Compound & Space group & Theory & Volume [Å³ per atom] \\
\hline
HfZrAl2 & Amm2 & LDA & 18.4 \\